Computed values

Crystal & System & Theory & Remark & Result \\
\hline
the reaction HN(CH3)2* → N(CH3)2* + H* on Al-terminated γ-TiAl(110) precovered with 8.8 C per nm² & 1.37 nm² cell & RPBE//rev-vdW-DF2 & not checked against measurements; the surface itself rearranges; the layer rearranges into a lower form than its reference; an adsorbed state may be short-lived; the layer has a lower arrangement that the search missed; may include a further rebuilding of the surface; the layer is metastable & reaction energy (each species adsorbed separately) -0.75 eV \\
I loss from SiCl2I* to give SiCl2* and I* on the Si-terminated (210) facet of HfSi (axis convention b < c < a) & - & optB88-vdW//rev-vdW-DF2 & not checked against measurements & reaction energy (each species adsorbed separately) -0.22 eV \\
Si(100)-(2×1), with one Cl on each dimer atom & etch step (*O)2(*SiCl)SiCl + Cl(g) → (*O)2SiCl2 + *SiCl• (Cl• breaking the Si-Si dimer bond; O inserted in two of its back bonds), 1.18 nm² cell & HSE06-D3(BJ)//r2SCAN+rVV10 with a ωB97M-V cluster correction & not checked against measurements; its electronic state is in doubt; without the halogen atom's spin-orbit coupling & reaction energy (from the separated reactants to the product) -2.05 eV \\
vitreous InGaZnO4 & reaction Zn-O + H2 → Zn-H + H-O of one molecule with one Zn-O bond, at one 2.05 Å bond picked for a low transition state, with the attacked Zn bonded to 4 O, and the leaving O to 2 Ga and 2 Zn at angles of 99°, 113° and 126° to the bond & rev-vdW-DF2 on r2SCAN+rVV10 geometries & the same calculation in r2SCAN+rVV10 missed its lab check on reaction energies; a learned potential made the glass; other bonds change too; the search is unsure in glasses with a metal; reducing the cations instead may be far more favourable & reaction energy (from the free gas and the empty glass, negative if favourable) 0.51 eV \\